Calculated properties

Ba3HfO5 (I4/mcm)
functional: SevenNet-0 (machine-learned potential)
volume: 19.4 Å^3/atom

ordered W0.25Mo0.75S2 (Pmm2), neutral S-site vacancy (VS) (site 1 of 4), relative to the pure elements, supercell of 24 atoms
functional: PBE+D3(BJ)
formation energy E_f: 3.38 eV

wurtzite GeC (P63mc)
functional: HSE06@PBE
calculated Eg (direct): 3.732 eV

CdHgSSe(11-20) surface (R3m), 4.3 Å thick film
functional: HSE06
calculated bandgap energy: 2.42 eV

ordered Ta0.5Nb0.5Sb(0 1 0) surface (Imm2), 3.7 Å thick film
functional: PBE
calculated bandgap energy: 0.00 eV

NiSi (nickel monosilicide) (Pmmn), (0 0 1) face, 4.7 Å thick film
functional: PBEsol
remark: doubtful
DOS within ~0.2 eV of EF: 0.355 states/eV per atom

ordered W0.5Mo0.5Se2 (P-6m2), neutral Se self-interstitial (Se_i), relative to the pure elements, supercell of 24 atoms
functional: PBE
remark: doubtful: it includes the strain energy of another functional's geometry
formation energy E_f: 3.52 eV

α-chromium metal(0 0 1) surface, 8.5 Å thick film
functional: r²SCAN
remark: doubtful
electron work function: 4.02 eV
measured: Cr (Im-3m): work function = 4.51 eV (mean of several measurements)

ordered W0.5Mo0.5O3 (Pc), Ta replacing W (TaW), 1 out of 4
functional: r2SCAN+rVV10
remark: doubtful: the moment doesn't fit the electron count, so bands are partly filled on this k-mesh
total spin magnetic moment of the cell: 0.556 Bohr magnetons
max. atomic spin moment ms: 0.066 Bohr magnetons

BiVP2Br2 (Pm), sheet, 1 layer
functional: LDA
calculated bandgap energy: 0.00 eV

MgZnTe2 (Pmn21), (100) surface, 6.7 Å film
functional: PBE
VBM depth below vacuum: 5.58 eV

FeCo2Pd (P4mm)
functional: EAM (force field)
Hill-averaged shear modulus GH: 51.20 GPa
Young's modulus (Voigt–Reuss–Hill average): 139.8 GPa
stiffness matrix element C11: 249.5 GPa
stiffness matrix element C12: 114.6 GPa
stiffness matrix element C13: 163.1 GPa
stiffness matrix element C33: 179.9 GPa